Relaxed structures from a DFT study of these cases:
- dicarbonyl(cyclopentadienyl)cobalt adsorbed on amorphous HfO2 with 6.7 OH per nm²
- the reaction CoCp(CO)2 → Co(C5H5)(CO)* + CO (CoCp(CO)2 = dicarbonyl(cyclopentadienyl)cobalt) on amorphous HfO2 with 6.7 OH per nm²
- the reaction O-H* + CoCp(CO)2 → O-Co(CO)2* + CpH (CoCp(CO)2 = dicarbonyl(cyclopentadienyl)cobalt) on amorphous HfO2 with 6.7 OH per nm²
- the reaction CoCp(CO)2 → Co(CO)2* + C5H5* (CoCp(CO)2 = dicarbonyl(cyclopentadienyl)cobalt) on amorphous HfO2 with 6.7 OH per nm²

They can include metastable forms and reference structures, such as a clean host or a free molecule. Learned potentials proposed many of the starting structures, and made any amorphous part.

A slab (C7CoH19Hf28O65), relaxed in r2SCAN+rVV10 with the first 49 atoms held:
120
Lattice="11.0452 0 0 -0.3012 10.8186 0 0 0 32.5" pbc="T T F"
H 3.936 6.808 6
O 4.146 7.474 6.655
H 0.503 1.544 7.021
H 2.618 3.776 7.006
O 1.034 0.885 7.479
O 1.971 3.436 7.627
H 6.892 8.544 7.691
O 1.544 9.102 7.87
O 9.528 8.735 8.066
Hf 3.057 7.979 8.209
H 4.377 10.627 8.22
O 2.018 6.307 8.3
O 4.565 9.685 8.312
O 6.901 8.256 8.61
Hf -0.088 9.996 8.558
O 10.165 4.413 8.75
Hf 2.333 1.742 8.914
O 4.261 1.958 8.916
Hf 1.026 4.792 8.981
H 6.879 6.044 8.958
O 9.872 0.572 9.287
O 6.962 5.309 9.578
O 7.57 2.533 9.751
Hf 8.725 8.243 9.782
O 1.72 0.124 9.932
Hf 5.617 9.168 10.042
O 1.548 3.061 10.13
Hf 8.717 4.309 10.109
O 3.958 7.954 10.117
Hf 5.618 2.347 10.356
O 9.403 6.454 10.39
O 10.53 9.066 10.431
O 5.564 0.263 10.567
Hf 8.797 1.012 10.78
O 7.66 9.826 10.836
O 0.983 5.385 10.872
O 5.046 4.194 10.951
O 6.887 7.56 10.973
O 9.74 2.813 11.216
Hf 6.206 5.764 11.69
O 1.466 8.172 11.661
Hf 0.732 10.249 11.7
Hf -0.152 6.857 11.828
Hf 0.517 3.438 11.92
O 7.726 4.499 11.956
O 4.279 2.08 12.061
O 6.846 1.814 12.203
Hf 3.387 7.977 12.179
O 5.192 9.052 12.168
O 9.975 0.159 12.246
O 0.988 1.482 12.342
O 4.17 6.114 12.328
O 2.795 10.173 12.549
Hf 5.168 0.302 12.638
O 10.293 5.037 12.588
Hf 4.024 3.999 12.768
O 9.403 8.089 12.8
Hf 7.379 8.702 12.759
O 2.082 3.888 13.162
O 6.733 6.889 13.471
O 6.691 10.46 13.524
Hf 7.479 3.127 13.605
O 5.775 4.257 13.593
O 0.449 9.9 13.728
O 0.393 6.865 13.918
Hf 10.786 1.06 13.98
O 8.856 1.717 14.211
O -0.076 3.155 14.231
O 3.017 8.11 14.247
O 4.418 0.156 14.522
Hf 10.225 5.147 14.569
O 8.285 4.696 14.805
Hf 10.152 8.593 14.755
Hf 2.245 10.084 14.754
H 5.787 4.877 14.897
O 7.942 8.756 14.858
O 3.194 5.212 15.02
O 1.568 1.228 15.07
O 6.555 1.883 15.089
Hf 7.926 0.162 15.18
Hf 1.861 3.32 15.155
O 3.9 2.868 15.251
Hf 7.428 6.684 15.379
Hf 1.927 6.807 15.376
O 9.635 10.518 15.378
O 9.469 6.827 15.634
O 0.736 5.048 15.828
O 5.873 5.31 15.822
O 0.988 8.617 15.865
Hf 4.918 1.331 16.07
O 3.105 10.68 16.702
O 6.19 10.691 16.691
Hf 4.19 4.674 16.791
O 6.691 7.576 17.016
H 6.078 9.767 16.976
O 8.728 1.817 17.152
O 2.338 3.596 17.245
O 2.944 6.439 17.191
H 2.497 10.741 17.444
O 4.981 2.789 17.603
H 1.678 4.222 17.566
H 10.466 5.297 17.638
H 6.063 7.066 17.554
C 8.691 2.659 17.942
H 3.157 6.925 17.991
H 5.146 2.743 18.548
O 4.985 5.518 18.458
H 8.271 6.598 18.506
C 10.028 5.216 18.622
H 5.797 5.134 18.806
C 8.873 5.903 19.075
Co 8.613 3.815 19.203
H 0.376 3.781 19.654
C 10.551 4.418 19.702
C 7.237 3.057 19.865
O 6.301 2.54 20.304
C 8.644 5.48 20.412
C 9.7 4.583 20.807
H 7.82 5.789 21.038
H 9.792 4.1 21.767

A slab (C7CoH19Hf28O65), relaxed in r2SCAN+rVV10 with the first 49 atoms held:
120
Lattice="11.0452 0 0 -0.3012 10.8186 0 0 0 32.5" pbc="T T F"
H 3.936 6.808 6
O 4.146 7.474 6.655
H 0.503 1.544 7.021
H 2.618 3.776 7.006
O 1.034 0.885 7.479
O 1.971 3.436 7.627
H 6.892 8.544 7.691
O 1.544 9.102 7.87
O 9.528 8.735 8.066
Hf 3.057 7.979 8.209
H 4.377 10.627 8.22
O 2.018 6.307 8.3
O 4.565 9.685 8.312
O 6.901 8.256 8.61
Hf -0.088 9.996 8.558
O 10.165 4.413 8.75
Hf 2.333 1.742 8.914
O 4.261 1.958 8.916
Hf 1.026 4.792 8.981
H 6.879 6.044 8.958
O 9.872 0.572 9.287
O 6.962 5.309 9.578
O 7.57 2.533 9.751
Hf 8.725 8.243 9.782
O 1.72 0.124 9.932
Hf 5.617 9.168 10.042
O 1.548 3.061 10.13
Hf 8.717 4.309 10.109
O 3.958 7.954 10.117
Hf 5.618 2.347 10.356
O 9.403 6.454 10.39
O 10.53 9.066 10.431
O 5.564 0.263 10.567
Hf 8.797 1.012 10.78
O 7.66 9.826 10.836
O 0.983 5.385 10.872
O 5.046 4.194 10.951
O 6.887 7.56 10.973
O 9.74 2.813 11.216
Hf 6.206 5.764 11.69
O 1.466 8.172 11.661
Hf 0.732 10.249 11.7
Hf -0.152 6.857 11.828
Hf 0.517 3.438 11.92
O 7.726 4.499 11.956
O 4.279 2.08 12.061
O 6.846 1.814 12.203
Hf 3.387 7.977 12.179
O 5.192 9.052 12.168
O 9.955 0.165 12.261
O 0.983 1.474 12.334
O 4.175 6.114 12.334
O 2.796 10.177 12.544
Hf 5.156 0.301 12.633
O 10.291 5.046 12.59
Hf 7.376 8.701 12.749
Hf 4.028 3.997 12.78
O 9.398 8.094 12.788
O 2.088 3.889 13.163
O 6.734 6.887 13.468
O 6.69 10.462 13.507
Hf 7.487 3.125 13.606
O 5.784 4.247 13.607
O 0.45 9.9 13.722
O 0.386 6.879 13.917
Hf 10.783 1.063 13.981
O -0.073 3.158 14.179
O 3.009 8.116 14.242
O 8.857 1.722 14.273
O 4.424 0.151 14.523
Hf 10.228 5.149 14.575
Hf 10.15 8.588 14.733
Hf 2.246 10.088 14.75
O 8.284 4.698 14.805
H 5.8 4.861 14.918
O 7.935 8.757 14.851
O 3.209 5.227 15.022
O 1.564 1.219 15.063
O 6.566 1.875 15.1
Hf 7.909 0.134 15.167
O 3.885 2.866 15.227
Hf 1.845 3.317 15.158
Hf 7.424 6.679 15.372
Hf 1.925 6.803 15.375
O 9.632 10.509 15.375
O 9.463 6.836 15.623
O 0.754 5.051 15.805
O 5.884 5.307 15.837
O 0.982 8.632 15.868
Hf 4.91 1.355 16.062
O 3.1 10.707 16.707
O 6.175 10.692 16.684
Hf 4.185 4.701 16.8
O 10.61 2.538 17.041
O 6.673 7.607 16.988
H 6.049 9.768 16.963
O 2.381 3.574 17.231
O 2.946 6.475 17.178
H 2.787 0.004 17.437
O 5.039 2.835 17.574
H 1.684 4.1 17.638
H 6.094 7.084 17.567
C 10.112 1.769 17.743
H 8.443 8.906 17.692
H -0.031 9.768 17.711
H 3.149 6.937 17.994
H 5.667 2.848 18.303
O 4.926 5.574 18.477
C 8.958 9.419 18.492
C 10.308 9.864 18.526
Co 9.378 0.672 18.828
H 5.607 5.161 19.013
C 8.102 1.749 19.175
O 7.257 2.499 19.426
C 8.374 9.773 19.732
C 10.575 10.432 19.821
H 7.344 9.609 20.009
H 0.768 0.041 20.143
C 9.382 10.383 20.563
H 9.231 10.766 21.561

A slab (C7CoH19Hf28O65), relaxed in r2SCAN+rVV10 with the first 49 atoms held:
120
Lattice="11.0452 0 0 -0.3012 10.8186 0 0 0 32.5" pbc="T T F"
H 3.936 6.808 6
O 4.146 7.474 6.655
H 0.503 1.544 7.021
H 2.618 3.776 7.006
O 1.034 0.885 7.479
O 1.971 3.436 7.627
H 6.892 8.544 7.691
O 1.544 9.102 7.87
O 9.528 8.735 8.066
Hf 3.057 7.979 8.209
H 4.377 10.627 8.22
O 2.018 6.307 8.3
O 4.565 9.685 8.312
O 6.901 8.256 8.61
Hf -0.088 9.996 8.558
O 10.165 4.413 8.75
Hf 2.333 1.742 8.914
O 4.261 1.958 8.916
Hf 1.026 4.792 8.981
H 6.879 6.044 8.958
O 9.872 0.572 9.287
O 6.962 5.309 9.578
O 7.57 2.533 9.751
Hf 8.725 8.243 9.782
O 1.72 0.124 9.932
Hf 5.617 9.168 10.042
O 1.548 3.061 10.13
Hf 8.717 4.309 10.109
O 3.958 7.954 10.117
Hf 5.618 2.347 10.356
O 9.403 6.454 10.39
O 10.53 9.066 10.431
O 5.564 0.263 10.567
Hf 8.797 1.012 10.78
O 7.66 9.826 10.836
O 0.983 5.385 10.872
O 5.046 4.194 10.951
O 6.887 7.56 10.973
O 9.74 2.813 11.216
Hf 6.206 5.764 11.69
O 1.466 8.172 11.661
Hf 0.732 10.249 11.7
Hf -0.152 6.857 11.828
Hf 0.517 3.438 11.92
O 7.726 4.499 11.956
O 4.279 2.08 12.061
O 6.846 1.814 12.203
Hf 3.387 7.977 12.179
O 5.192 9.052 12.168
O 9.956 0.162 12.261
O 0.982 1.475 12.335
O 4.174 6.113 12.33
O 2.795 10.177 12.547
Hf 5.152 0.3 12.636
O 10.295 5.041 12.592
Hf 7.382 8.697 12.748
Hf 4.028 4.003 12.775
O 9.404 8.091 12.793
O 2.089 3.876 13.157
O 6.734 6.885 13.47
O 6.689 10.459 13.497
Hf 7.48 3.126 13.604
O 5.78 4.246 13.609
O 0.447 9.903 13.728
O 0.389 6.877 13.917
Hf 10.788 1.061 13.979
O -0.071 3.154 14.208
O 3.018 8.113 14.24
O 8.86 1.722 14.263
O 4.425 0.157 14.528
Hf 10.232 5.155 14.576
O 8.291 4.686 14.815
Hf 10.158 8.591 14.754
O 7.943 8.762 14.841
Hf 2.249 10.084 14.757
H 5.801 4.861 14.93
O 3.209 5.204 15.01
O 1.563 1.22 15.072
O 6.568 1.868 15.099
Hf 7.908 0.126 15.154
Hf 1.861 3.324 15.158
O 3.899 2.856 15.269
Hf 7.421 6.687 15.381
Hf 1.938 6.799 15.374
O 9.631 10.521 15.402
O 9.462 6.832 15.624
O 0.757 5.053 15.806
O 5.886 5.302 15.849
O 0.991 8.623 15.862
Hf 4.928 1.334 16.086
H 9.335 2.755 16.313
O 3.118 10.675 16.704
O 6.224 10.69 16.701
Hf 4.189 4.671 16.807
O 6.665 7.619 16.976
H 6.133 9.769 17.01
O 2.356 3.579 17.234
O 2.971 6.469 17.161
H 10.928 0.832 17.327
C 9.846 2.779 17.264
H 2.541 10.698 17.472
O 5.014 2.801 17.602
H 1.668 4.113 17.648
H 6.097 7.117 17.579
C 10.684 1.767 17.809
H 3.168 6.912 17.99
C 9.742 3.804 18.244
H 9.154 4.706 18.153
H 5.401 2.815 18.482
O 4.885 5.505 18.509
Co 9.056 2.043 19.04
C 0.099 2.201 19.102
H 5.505 5.088 19.11
C 8.665 0.39 19.324
C 10.57 3.456 19.368
O 8.096 10.107 19.503
C 7.59 2.608 19.689
H 0.752 1.646 19.756
O 6.579 3.001 20.098
H 10.693 4.041 20.266

A slab (C7CoH19Hf28O65), relaxed in r2SCAN+rVV10 with the first 49 atoms held:
120
Lattice="11.0452 0 0 -0.3012 10.8186 0 0 0 32.5" pbc="T T F"
H 3.936 6.808 6
O 4.146 7.474 6.655
H 0.503 1.544 7.021
H 2.618 3.776 7.006
O 1.034 0.885 7.479
O 1.971 3.436 7.627
H 6.892 8.544 7.691
O 1.544 9.102 7.87
O 9.528 8.735 8.066
Hf 3.057 7.979 8.209
H 4.377 10.627 8.22
O 2.018 6.307 8.3
O 4.565 9.685 8.312
O 6.901 8.256 8.61
Hf -0.088 9.996 8.558
O 10.165 4.413 8.75
Hf 2.333 1.742 8.914
O 4.261 1.958 8.916
Hf 1.026 4.792 8.981
H 6.879 6.044 8.958
O 9.872 0.572 9.287
O 6.962 5.309 9.578
O 7.57 2.533 9.751
Hf 8.725 8.243 9.782
O 1.72 0.124 9.932
Hf 5.617 9.168 10.042
O 1.548 3.061 10.13
Hf 8.717 4.309 10.109
O 3.958 7.954 10.117
Hf 5.618 2.347 10.356
O 9.403 6.454 10.39
O 10.53 9.066 10.431
O 5.564 0.263 10.567
Hf 8.797 1.012 10.78
O 7.66 9.826 10.836
O 0.983 5.385 10.872
O 5.046 4.194 10.951
O 6.887 7.56 10.973
O 9.74 2.813 11.216
Hf 6.206 5.764 11.69
O 1.466 8.172 11.661
Hf 0.732 10.249 11.7
Hf -0.152 6.857 11.828
Hf 0.517 3.438 11.92
O 7.726 4.499 11.956
O 4.279 2.08 12.061
O 6.846 1.814 12.203
Hf 3.387 7.977 12.179
O 5.192 9.052 12.168
O 9.982 0.168 12.242
O 4.179 6.124 12.346
O 1.003 1.494 12.353
O 2.786 10.183 12.549
Hf 5.168 0.299 12.632
O 10.288 5.044 12.599
Hf 4.041 3.957 12.82
O 9.407 8.101 12.803
Hf 7.38 8.704 12.756
O 2.071 3.996 13.152
O 6.751 6.898 13.475
O 6.698 10.466 13.516
Hf 7.491 3.146 13.587
O 5.812 4.316 13.602
O 0.445 9.91 13.731
O 0.39 6.873 13.923
Hf 10.775 1.063 13.979
O 8.851 1.729 14.225
O -0.068 3.156 14.204
O 3.007 8.122 14.25
O 4.445 0.095 14.52
Hf 10.246 5.147 14.583
O 8.306 4.697 14.837
Hf 10.147 8.612 14.754
Hf 2.243 10.089 14.758
O 3.872 2.814 14.868
H 5.813 4.896 14.915
O 7.943 8.766 14.862
O 1.537 1.236 15.088
O 6.537 1.91 15.054
Hf 1.871 3.318 15.099
O 3.241 5.268 15.091
Hf 7.898 0.176 15.183
Hf 7.455 6.712 15.385
Hf 1.907 6.826 15.366
O 9.62 10.53 15.381
O 9.495 6.838 15.643
O 0.782 5.021 15.818
O 5.902 5.34 15.847
O 0.987 8.637 15.866
Hf 4.839 1.425 15.968
O 3.073 10.79 16.693
O 6.111 10.774 16.655
Hf 4.206 4.857 16.84
O 6.761 7.583 17.039
H 5.948 9.872 16.97
O 8.682 1.67 17.145
O 2.628 3.413 17.136
O 2.874 6.541 17.227
H 2.733 0.117 17.397
O 5.242 3.016 17.4
H 6.196 3.164 17.368
H 6.166 7.109 17.639
C 9.439 2.267 17.783
H 1.905 3.604 17.75
H 9.573 5.595 17.791
H 3.073 7.083 17.994
H 1.097 5.451 18.466
O 4.89 5.732 18.537
C 9.963 5.108 18.673
C 0.559 1.776 18.834
Co 10.501 3.093 18.829
O 1.279 0.878 18.852
C 0.277 5.027 19.026
H 5.509 5.246 19.086
H 8.12 4.328 19.695
C 9.193 4.442 19.695
C 0.356 4.279 20.247
C 10.078 3.953 20.68
H 1.267 4.016 20.762
H 9.814 3.4 21.566

A slab (C7CoH19Hf28O65), relaxed in r2SCAN+rVV10 with the first 49 atoms held:
120
Lattice="11.0452 0 0 -0.3012 10.8186 0 0 0 32.5" pbc="T T F"
H 3.936 6.808 6
O 4.146 7.474 6.655
H 0.503 1.544 7.021
H 2.618 3.776 7.006
O 1.034 0.885 7.479
O 1.971 3.436 7.627
H 6.892 8.544 7.691
O 1.544 9.102 7.87
O 9.528 8.735 8.066
Hf 3.057 7.979 8.209
H 4.377 10.627 8.22
O 2.018 6.307 8.3
O 4.565 9.685 8.312
O 6.901 8.256 8.61
Hf -0.088 9.996 8.558
O 10.165 4.413 8.75
Hf 2.333 1.742 8.914
O 4.261 1.958 8.916
Hf 1.026 4.792 8.981
H 6.879 6.044 8.958
O 9.872 0.572 9.287
O 6.962 5.309 9.578
O 7.57 2.533 9.751
Hf 8.725 8.243 9.782
O 1.72 0.124 9.932
Hf 5.617 9.168 10.042
O 1.548 3.061 10.13
Hf 8.717 4.309 10.109
O 3.958 7.954 10.117
Hf 5.618 2.347 10.356
O 9.403 6.454 10.39
O 10.53 9.066 10.431
O 5.564 0.263 10.567
Hf 8.797 1.012 10.78
O 7.66 9.826 10.836
O 0.983 5.385 10.872
O 5.046 4.194 10.951
O 6.887 7.56 10.973
O 9.74 2.813 11.216
Hf 6.206 5.764 11.69
O 1.466 8.172 11.661
Hf 0.732 10.249 11.7
Hf -0.152 6.857 11.828
Hf 0.517 3.438 11.92
O 7.726 4.499 11.956
O 4.279 2.08 12.061
O 6.846 1.814 12.203
Hf 3.387 7.977 12.179
O 5.192 9.052 12.168
O 9.955 0.165 12.265
O 0.979 1.477 12.34
O 4.17 6.111 12.327
Hf 5.147 0.298 12.637
O 10.304 5.036 12.599
O 2.798 10.18 12.55
Hf 7.383 8.693 12.746
Hf 4.023 4.007 12.767
O 9.408 8.088 12.795
O 2.087 3.862 13.165
O 6.723 6.889 13.464
O 6.689 10.457 13.486
Hf 7.483 3.127 13.591
O 5.772 4.234 13.607
O 0.453 9.906 13.73
O 0.399 6.867 13.92
Hf 10.794 1.065 13.993
O -0.069 3.154 14.241
O 3.024 8.112 14.24
O 8.862 1.727 14.265
O 4.437 0.158 14.535
Hf 10.239 5.151 14.587
O 8.281 4.718 14.768
Hf 10.168 8.592 14.757
O 7.942 8.76 14.84
Hf 2.254 10.09 14.765
H 5.8 4.866 14.919
O 3.212 5.187 15.014
Hf 7.914 0.124 15.137
O 1.57 1.221 15.08
O 6.574 1.868 15.095
Hf 1.869 3.334 15.176
O 3.897 2.848 15.317
Hf 7.436 6.688 15.375
Hf 1.949 6.797 15.378
O 9.632 10.52 15.404
O 9.476 6.835 15.623
O 0.763 5.05 15.83
O 5.894 5.306 15.838
O 0.999 8.621 15.861
Hf 4.94 1.335 16.102
H 8.278 3.042 16.499
O 3.131 10.68 16.713
O 6.272 10.726 16.726
Hf 4.217 4.664 16.818
O 6.745 7.556 17.029
O 3.003 6.479 17.149
H 6.19 9.828 17.092
O 2.387 3.571 17.262
C 8.917 3.191 17.353
H 10.063 1.27 17.518
H 2.551 10.705 17.479
O 5.153 2.826 17.597
H 6.163 7.06 17.625
H 1.712 4.106 17.697
C 9.85 2.26 17.903
H 3.206 6.917 17.979
H 8.319 5.219 18.079
H 5.936 2.885 18.165
C 8.938 4.338 18.183
O 4.911 5.518 18.507
C 10.491 2.861 19.038
C 9.92 4.134 19.219
H 5.367 5.077 19.226
Co 8.409 2.691 19.306
C 7.912 1.083 19.658
H 0.204 2.402 19.653
O 7.573 0.012 19.894
H 10.15 4.834 20.007
C 7.236 3.39 20.337
O 6.434 3.882 21.004

A slab (C7CoH19Hf28O65), relaxed in r2SCAN+rVV10 with the first 49 atoms held:
120
Lattice="11.0452 0 0 -0.3012 10.8186 0 0 0 32.5" pbc="T T F"
H 3.936 6.808 6
O 4.146 7.474 6.655
H 0.503 1.544 7.021
H 2.618 3.776 7.006
O 1.034 0.885 7.479
O 1.971 3.436 7.627
H 6.892 8.544 7.691
O 1.544 9.102 7.87
O 9.528 8.735 8.066
Hf 3.057 7.979 8.209
H 4.377 10.627 8.22
O 2.018 6.307 8.3
O 4.565 9.685 8.312
O 6.901 8.256 8.61
Hf -0.088 9.996 8.558
O 10.165 4.413 8.75
Hf 2.333 1.742 8.914
O 4.261 1.958 8.916
Hf 1.026 4.792 8.981
H 6.879 6.044 8.958
O 9.872 0.572 9.287
O 6.962 5.309 9.578
O 7.57 2.533 9.751
Hf 8.725 8.243 9.782
O 1.72 0.124 9.932
Hf 5.617 9.168 10.042
O 1.548 3.061 10.13
Hf 8.717 4.309 10.109
O 3.958 7.954 10.117
Hf 5.618 2.347 10.356
O 9.403 6.454 10.39
O 10.53 9.066 10.431
O 5.564 0.263 10.567
Hf 8.797 1.012 10.78
O 7.66 9.826 10.836
O 0.983 5.385 10.872
O 5.046 4.194 10.951
O 6.887 7.56 10.973
O 9.74 2.813 11.216
Hf 6.206 5.764 11.69
O 1.466 8.172 11.661
Hf 0.732 10.249 11.7
Hf -0.152 6.857 11.828
Hf 0.517 3.438 11.92
O 7.726 4.499 11.956
O 4.279 2.08 12.061
O 6.846 1.814 12.203
Hf 3.387 7.977 12.179
O 5.192 9.052 12.168
O 9.955 0.165 12.266
O 0.979 1.477 12.341
O 4.17 6.111 12.327
O 2.798 10.18 12.55
Hf 5.146 0.298 12.636
O 10.303 5.036 12.598
Hf 7.382 8.694 12.746
Hf 4.023 4.007 12.768
O 9.408 8.089 12.796
O 2.087 3.864 13.165
O 6.723 6.889 13.465
O 6.689 10.458 13.487
Hf 7.483 3.127 13.591
O 5.773 4.235 13.607
O 0.453 9.906 13.731
O 0.399 6.867 13.919
Hf 10.793 1.065 13.994
O -0.069 3.154 14.241
O 3.025 8.112 14.239
O 8.862 1.729 14.269
O 4.436 0.158 14.534
Hf 10.239 5.152 14.586
O 8.281 4.718 14.767
Hf 10.168 8.592 14.757
O 7.942 8.759 14.84
Hf 2.254 10.088 14.765
H 5.8 4.866 14.919
O 3.214 5.188 15.013
Hf 7.913 0.125 15.137
O 1.57 1.221 15.08
O 6.572 1.869 15.096
Hf 1.869 3.331 15.175
O 3.897 2.847 15.312
Hf 7.437 6.688 15.375
Hf 1.949 6.796 15.376
O 9.631 10.52 15.405
O 9.476 6.835 15.623
O 0.763 5.051 15.829
O 5.895 5.304 15.839
O 1.001 8.619 15.859
Hf 4.939 1.335 16.102
H 8.18 3.14 16.546
O 3.132 10.676 16.712
O 6.269 10.725 16.724
Hf 4.215 4.664 16.816
O 6.744 7.554 17.031
O 3.002 6.478 17.148
H 6.183 9.826 17.087
O 2.384 3.572 17.26
C 8.816 3.272 17.405
H 9.956 1.345 17.534
H 2.556 10.695 17.48
O 5.142 2.825 17.599
H 6.155 7.059 17.622
H 1.709 4.111 17.691
C 9.747 2.328 17.937
H 3.203 6.917 17.978
H 5.918 2.883 18.178
H 8.224 5.289 18.166
C 8.839 4.403 18.256
O 4.913 5.521 18.505
C 10.389 2.905 19.085
H 5.371 5.073 19.218
Co 8.307 2.735 19.349
C 9.819 4.175 19.289
C 7.797 1.12 19.659
H 0.098 2.431 19.692
O 7.448 0.048 19.871
H 10.05 4.857 20.092
C 7.155 3.413 20.418
O 6.37 3.888 21.116

A slab (C6CoH19Hf28O64), relaxed in r2SCAN+rVV10 with the first 49 atoms held:
118
Lattice="11.0452 0 0 -0.3012 10.8186 0 0 0 32.5" pbc="T T F"
H 3.936 6.808 6
O 4.146 7.474 6.655
H 0.503 1.544 7.021
H 2.618 3.776 7.006
O 1.034 0.885 7.479
O 1.971 3.436 7.627
H 6.892 8.544 7.691
O 1.544 9.102 7.87
O 9.528 8.735 8.066
Hf 3.057 7.979 8.209
H 4.377 10.627 8.22
O 2.018 6.307 8.3
O 4.565 9.685 8.312
O 6.901 8.256 8.61
Hf -0.088 9.996 8.558
O 10.165 4.413 8.75
Hf 2.333 1.742 8.914
O 4.261 1.958 8.916
Hf 1.026 4.792 8.981
H 6.879 6.044 8.958
O 9.872 0.572 9.287
O 6.962 5.309 9.578
O 7.57 2.533 9.751
Hf 8.725 8.243 9.782
O 1.72 0.124 9.932
Hf 5.617 9.168 10.042
O 1.548 3.061 10.13
Hf 8.717 4.309 10.109
O 3.958 7.954 10.117
Hf 5.618 2.347 10.356
O 9.403 6.454 10.39
O 10.53 9.066 10.431
O 5.564 0.263 10.567
Hf 8.797 1.012 10.78
O 7.66 9.826 10.836
O 0.983 5.385 10.872
O 5.046 4.194 10.951
O 6.887 7.56 10.973
O 9.74 2.813 11.216
Hf 6.206 5.764 11.69
O 1.466 8.172 11.661
Hf 0.732 10.249 11.7
Hf -0.152 6.857 11.828
Hf 0.517 3.438 11.92
O 7.726 4.499 11.956
O 4.279 2.08 12.061
O 6.846 1.814 12.203
Hf 3.387 7.977 12.179
O 5.192 9.052 12.168
O 9.955 0.159 12.264
O 0.981 1.479 12.331
O 4.176 6.115 12.333
O 2.785 10.176 12.543
Hf 5.17 0.299 12.637
O 10.301 5.043 12.604
Hf 4.033 3.991 12.784
O 9.406 8.088 12.789
Hf 7.38 8.722 12.756
O 2.086 3.903 13.155
O 6.733 6.912 13.476
O 6.673 10.456 13.538
Hf 7.488 3.121 13.611
O 5.79 4.256 13.603
O 0.438 9.905 13.725
O 0.379 6.877 13.925
Hf 10.789 1.075 13.972
O -0.075 3.153 14.197
O 3.017 8.121 14.241
O 8.853 1.698 14.251
O 4.409 0.157 14.513
Hf 10.224 5.133 14.592
Hf 10.166 8.56 14.734
Hf 2.239 10.092 14.745
O 8.271 4.716 14.769
H 5.815 4.858 14.912
O 7.988 8.786 14.853
O 1.566 1.236 15.046
O 3.227 5.236 15.015
O 6.568 1.881 15.116
Hf 1.862 3.326 15.139
Hf 7.899 0.152 15.232
O 3.892 2.875 15.182
Hf 7.426 6.689 15.37
Hf 1.932 6.805 15.369
O 9.695 10.527 15.43
O 9.468 6.823 15.634
O 0.773 5.044 15.802
O 5.898 5.304 15.835
O 0.992 8.617 15.853
Hf 4.886 1.359 16.053
O 6.059 10.662 16.639
O 3.032 10.777 16.709
Hf 4.194 4.723 16.789
H 5.942 9.731 16.898
C 9.655 1.99 17.043
O 6.64 7.632 16.955
O 9.564 3.151 17.054
O 2.411 3.544 17.216
O 2.94 6.479 17.173
H 2.638 0.225 17.319
Co 9.836 0.316 17.271
H 6.068 7.111 17.542
O 5.093 2.867 17.559
H 9.783 8.275 17.58
H 1.722 4.056 17.657
H 3.141 6.938 17.992
H 5.897 2.953 18.078
C 9.744 9.212 18.122
H 0.856 9.758 18.242
O 4.922 5.615 18.46
H 7.569 9.401 18.514
C -0.165 10.009 18.478
C 8.559 9.814 18.607
H 5.568 5.217 19.046
C 10.69 0.328 19.142
C 9.248 0.225 19.203
H 0.227 1.154 19.521
H 8.589 0.95 19.656
